Simulation summary

HSE run on Ba3InSe4Br (space group I4/mcm), V on In's site finished: double donor level (+/2+) above Ev = 0.40 eV, double donor level (+/2+) below Ec = 2.75 eV, donor level (0/+) above Ev = 0.93 eV, donor level (0/+) below Ec = 2.22 eV, acceptor level (-/0) above Ev = 2.35 eV, acceptor level (-/0) below Ec = 0.80 eV
r2SCAN with HSE06 band edges run on NbO(AsO4) (space group P4/n, no. 85), silicon atom occupying an arsenic lattice site finished: acceptor level (-/0) above Ev = 1.03 eV, acceptor level (-/0) below Ec = 3.80 eV
r2SCAN with HSE06 band edges run on CdSiP2 (space group I-42d), O on P's site (remark: further charges may be stable) finished: transition level (-/+) above Ev = 1.64 eV, transition level (-/+) below Ec = 0.37 eV
r2SCAN with HSE06 band edges run on rock-salt ScN (space group Fm-3m), Zn on Sc's site finished: acceptor level (-/0) above Ev = 0.00 eV, acceptor level (-/0) below Ec = 0.92 eV
HSE run on InGeSe (space group R-3m), Ge vacancy finished: acceptor level (-/0) above Ev = 0.26 eV, acceptor level (-/0) below Ec = 0.49 eV, double acceptor level (2-/-) above Ev = 0.51 eV, double acceptor level (2-/-) below Ec = 0.24 eV
r2SCAN with HSE06 band edges run on LuBiO3 (space group Pnma, no. 62), zirconium atom occupying a lutetium lattice site finished: transition level (-/+) above Ev = 2.79 eV, transition level (-/+) below Ec = 1.17 eV
r2SCAN+rVV10 with HSE06 band edges run on AlSb (space group F-43m, no. 216), aluminum vacancy finished: double acceptor level (2-/-) above Ev = 0.77 eV, double acceptor level (2-/-) below Ec = 0.99 eV, triple acceptor level (3-/2-) above Ev = 0.90 eV, triple acceptor level (3-/2-) below Ec = 0.86 eV
r2SCAN with HSE06 band edges run on Bi14Mo5O36 (space group C2), Mo on Bi's site, site 4c at 0.24 0.0 0.81 (remark: further charges may be stable) finished: triple donor level (2+/3+) above Ev = 2.40 eV, triple donor level (2+/3+) below Ec = 1.24 eV, transition level (-/2+) above Ev = 2.82 eV, transition level (-/2+) below Ec = 0.82 eV, double acceptor level (2-/-) above Ev = 3.25 eV, double acceptor level (2-/-) below Ec = 0.38 eV
HSE run on La2GaN3 (space group C2/c), O on N's site, site 8f at 0.17 0.32 0.37 (remark: further charges may be stable) finished: transition level (-/+) above Ev = 2.52 eV, transition level (-/+) below Ec = 0.10 eV
HSE run on cubic Y2O3, silicon atom occupying an yttrium lattice site next to an oxygen interstitial (remark: the host may rearrange around Si_Y–O_i(+3)) finished: transition level (+/3+) above Ev = 0.83 eV, transition level (+/3+) below Ec = 4.83 eV
HSE run on Sr2Sc2(B2O5)(BO3)2 (space group P-1, no. 2), beryllium atom occupying a boron lattice site, Wyckoff site 2i, x = 0.15, y = 0.84, z = 0.9 finished: transition level (-/+) above Ev = 0.95 eV, transition level (-/+) below Ec = 5.51 eV
DD-RSH-CAM run on BiIn3S4 (space group Cc), interstitial H finished: donor level (0/+) above Ev = 1.25 eV, donor level (0/+) below Ec = 0.01 eV
HSE run on Sc2S3 (space group Fddd, no. 70), hafnium atom occupying a scandium lattice site, Wyckoff position 16g (0.12, 0.12, 0.04) (remark: further charges may be stable) finished: donor level (0/+) above Ev = 1.97 eV, donor level (0/+) below Ec = 0.02 eV
r2SCAN with HSE06 band edges run on SrGaTaO5 (space group C2/c, no. 15), fluorine atom occupying an oxygen lattice site, on the 4e position, fractional coordinates 0, 0.06, 0.25 (remark: further charges may be stable) finished: donor level (0/+) above Ev = 4.73 eV, donor level (0/+) below Ec = 0.49 eV
DD-RSH-CAM run on Sb2S3 (space group C2/m, no. 12), fluorine atom occupying a sulfur lattice site, Wyckoff site 4i, x = 0.43, y = 0, z = 0.15 finished: transition level (-/+) above Ev = 1.45 eV, transition level (-/+) below Ec = 0.39 eV
r2SCAN with HSE06 band edges run on CaMg3(CO3)4 (space group R32), Al on Mg's site finished: donor level (0/+) above Ev = 5.59 eV, donor level (0/+) below Ec = 1.45 eV, acceptor level (-/0) above Ev = 5.96 eV, acceptor level (-/0) below Ec = 1.08 eV, double acceptor level (2-/-) above Ev = 6.06 eV, double acceptor level (2-/-) below Ec = 0.97 eV
r2SCAN+rVV10 with HSE06 band edges run on Y2TeSe2 (space group Immm, no. 71), yttrium interstitial (remark: further charges may be stable) finished: triple donor level (2+/3+) above Ev = 1.51 eV, triple donor level (2+/3+) below Ec = 0.63 eV, double donor level (+/2+) above Ev = 1.92 eV, double donor level (+/2+) below Ec = 0.22 eV
HSE run on Sc3In3ZrSe8 (space group R-3m, no. 166), zirconium vacancy (remark: further charges may be stable) finished: transition level (4-/3-) above Ev = 0.06 eV, transition level (4-/3-) below Ec = 0.24 eV
r2SCAN with HSE06 band edges run on BaZn2(AsO4)2 (space group P21/c, no. 14), oxygen vacancy, on the 4e position, fractional coordinates 0.44, 0.64, 0.62 (remark: further charges may be stable) finished: transition level (0/2+) above Ev = 2.00 eV, transition level (0/2+) below Ec = 3.20 eV
HSE run on hexagonal InGaO3, gallium vacancy (remark: further charges may be stable) finished: triple acceptor level (3-/2-) above Ev = 1.99 eV, triple acceptor level (3-/2-) below Ec = 1.29 eV
HSE run on NaZnPO4 (space group P21/c), Zn vacancy finished: double acceptor level (2-/-) above Ev = 1.50 eV, double acceptor level (2-/-) below Ec = 4.37 eV
r²SCAN run on diamond (C), substitutional aluminum impurity next to a substitutional magnesium impurity finished: donor level (0/+) above Ev = 0.33 eV, acceptor level (-/0) above Ev = 1.15 eV
r2SCAN with HSE06 band edges run on BaCa2Ti2O7 (space group I4/mmm, no. 139), oxygen vacancy, on the 4e position, fractional coordinates 0, 0, 0.3 (remark: further charges may be stable; The perfect crystal gains by a distortion that a defect or a carrier set off in another calculation, so it is probably unstable at 0 K, and these numbers are for the undistorted form) finished: double donor level (+/2+) above Ev = 3.25 eV, double donor level (+/2+) below Ec = 0.00 eV, donor level (0/+) above Ev = 3.25 eV, donor level (0/+) below Ec = 0.00 eV
HSE run on HfAs2O7 (space group P21/c, no. 14), oxygen vacancy, on the 4e position, fractional coordinates 0.46, 0.07, 0.36 (remark: further charges may be stable) finished: transition level (0/2+) above Ev = 2.17 eV, transition level (0/2+) below Ec = 4.07 eV
DD-RSH-CAM run on ordered ZnSiAs0.5P1.5 (space group C2, no. 5), niobium atom occupying a silicon lattice site finished: donor level (0/+) above Ev = 0.56 eV, donor level (0/+) below Ec = 1.37 eV, acceptor level (-/0) above Ev = 1.44 eV, acceptor level (-/0) below Ec = 0.50 eV
r2SCAN+rVV10 with HSE06 band edges run on Ta6O13(TeO3)2 (space group P63/m, no. 176), oxygen vacancy, Wyckoff site 12i, x = 0.06, y = 0.63, z = 0.56 finished: transition level (0/2+) above Ev = 2.48 eV, transition level (0/2+) below Ec = 1.85 eV
HSE run on 1T-HfS2 (space group P-3m1, no. 164), tantalum atom occupying a hafnium lattice site finished: donor level (0/+) above Ev = 1.49 eV, donor level (0/+) below Ec = 0.39 eV, acceptor level (-/0) above Ev = 1.87 eV, acceptor level (-/0) below Ec = 0.01 eV
HSE run on MgCd2ZnSe4 (space group I-4), Se vacancy (remark: further charges may be stable) finished: transition level (0/2+) above Ev = 1.26 eV, transition level (0/2+) below Ec = 0.96 eV
HSE run on ordered Cd0.5Zn0.5O (space group Pna21, no. 33), chlorine atom occupying an oxygen lattice site, at (0.1, 0.14, 0.41), Wyckoff 4a finished: donor level (0/+) above Ev = 1.58 eV, donor level (0/+) below Ec = 0.02 eV
HSE run on Sr7GeN6 (space group Pbcn), Ge on N's site, site 8d at 0.04 0.4 0.36 (remark: further charges may be stable) finished: acceptor level (-/0) above Ev = 1.39 eV, acceptor level (-/0) below Ec = 0.76 eV
DD-RSH-CAM run on PdGeS3 (space group C2/m, no. 12), sulfur-on-germanium antisite (remark: further charges may be stable) finished: donor level (0/+) above Ev = 1.28 eV, donor level (0/+) below Ec = 1.45 eV
HSE run on LaTa3O9 (space group C2/m, no. 12), tantalum-on-lanthanum antisite (remark: further charges may be stable) finished: double donor level (+/2+) above Ev = 3.14 eV, double donor level (+/2+) below Ec = 0.65 eV